First-principles data

According to DFT-PBEsol, Mg14AlSb in P-6m2 has a ΔE_f of -0.03 eV atom⁻¹.
In experiments on Al2Si2O7 (metakaolinite), the formation enthalpy is -3341 kJ/mol (298 K). At the MACE-MPA-0 (machine-learned potential) level, Al₂Si₂O₇ in C2/c shows a ΔE_f of -3.05 eV atom⁻¹.
According to PBE+U, Cu₂V₂O₆Te in C2/m has a ΔE_f of -1.62 eV atom⁻¹.
According to DFT (LDA), TaVC₂ in P6₃mc has a ΔE_f of -0.05 eV atom⁻¹.
At the MACE-MPA-0+D3(BJ) (machine-learned potential) level, ScInO₃ in P6₃/mmc shows a ΔE_f of -2.63 eV atom⁻¹.
Experimentally, BaSO4 (barite, Pnma) has a formation enthalpy of -1465 kJ/mol (298 K). According to DFT-r2SCAN, high-temperature cubic BaSO₄ (remark: doubtful: it includes the strain energy of another functional's geometry) has a ΔE_f of -2.33 eV atom⁻¹.
According to rev-vdW-DF2, PtWSe₄ in P3m1 has a ΔE_f of -0.26 eV atom⁻¹.
According to DFT (LDA), Ca₂TiPbO₆ in P4/mmm (remark: doubtful: it includes the strain energy of another functional's geometry) has a ΔE_f of -2.58 eV atom⁻¹.
According to DFT-PBEsol, CsSrF₃ in R3̄c has a ΔE_f of -3.47 eV atom⁻¹.
According to r2SCAN+rVV10, TiMoSi4 in P2/c (remark: doubtful: it includes the strain energy of another functional's geometry) has a ΔE_f of -0.48 eV atom⁻¹.
At the PBE+D3(BJ) level, ordered InSe₀.₇₅S₀.₂₅ in P6̄m2 shows a ΔE_f of -0.51 eV atom⁻¹.
According to DFT-r2SCAN, Ba₂ZnO₃ in C2/c (remark: doubtful: it includes the strain energy of another functional's geometry) has a ΔE_f of -2.41 eV atom⁻¹.
According to DFT (LDA), FeCoNi₂ in Cmmm (remark: doubtful: it includes the strain energy of another functional's geometry) has a ΔE_f of 0.02 eV atom⁻¹.
At the DFT-r2SCAN level, Hf₃Si₃P₈ in C2 shows a ΔE_f of -0.44 eV atom⁻¹.
According to DFT-PBEsol, NbMoN2 in P-6 has a ΔE_f of -0.93 eV atom⁻¹.
At the DFT-PBE level, Ti3PtSi4 in Pm shows a ΔE_f of -0.59 eV atom⁻¹.